First-principles data

Zr4C3N (R-3m) by GGA-PBEsol → a-axis length 3.286 Å, c lattice constant 32.12 Å, density 6.883 g/cm^3, average nearest-neighbor distance ⟨dNN⟩ 2.300 Å
FeTe, sheet by GGA-PBE → a-axis length 3.619 Å, average nearest-neighbor distance ⟨dNN⟩ 2.570 Å, thickness excluding van der Waals radii 3.680 Å